[r²SCAN+rVV10] Cs3Nb2Cl9 (P63/mmc, no. 194), (0001) surface, terminated by Cs over 3 Cl: local magnetic moment of the topmost Nb atoms = 0.54 μ_B
[r²SCAN] Ca6FeN5 (P63/mcm, no. 193), (10-12) surface, terminated by Ca over N, Ca, N, Ca and Fe: local magnetic moment of the topmost Fe atoms = 2.13 μ_B
[r²SCAN] Ba3SrRu2O9 (C2/c), (010) surface, ending in 2 Ba (out of Ba2Ru2) over 2 O, 2 O, 2 Ru (out of Ba2Ru2) and 4 O: local magnetic moment of the topmost Ru atoms = 1.30 μ_B
[r²SCAN] B19 TiPd, (001) surface, terminated by Ti over Pd: local magnetic moment of the topmost Ti atoms = 0.60 μ_B
[r²SCAN+U] Ba4FeTaO8 (Cmmm, no. 65), (111) surface, terminated by O over 2 Ba: local magnetic moment of the topmost Fe atoms = 3.82 μ_B
[r²SCAN+rVV10] MgMnSe2 (P-4m2, no. 115), (001) surface, terminated by a half-occupied layer of Mn over Se: local magnetic moment of the topmost Mn atoms = 4.20 μ_B
[r²SCAN+U] O3-NaCrO2, (10-14) surface, terminated by O over NaCr: local magnetic moment of the topmost Cr atoms = 2.36 μ_B
[r²SCAN+rVV10] Zn2GaCr3Te8 (R-3m, no. 166), (01-12) surface, terminated by a half-occupied layer of Cr2Te4 over Zn: local magnetic moment of the topmost Cr atoms = 3.18 μ_B
[r²SCAN] Bi2RuO6 (C2/m), (001) surface, ending in Bi over O: local magnetic moment of the topmost Ru atoms = 0.65 μ_B
[r²SCAN] NbCoRuZn (F-43m, no. 216), (100) surface, terminated by a half-occupied layer of NbZn over CoRu: local magnetic moment of the topmost Co atoms = 1.52 μ_B
[r²SCAN] Ce2O2Te (I4/mmm, no. 139), (001) surface, terminated by a half-occupied layer of Te over Ce: local magnetic moment of the topmost Ce atoms = 0.91 μ_B
[r²SCAN+U] Cs2V5O13 (I4mm, no. 107), (110) surface, terminated by O over O, a half-occupied layer of Cs, V and 2 O: local magnetic moment of the topmost V atoms = 0.00 μ_B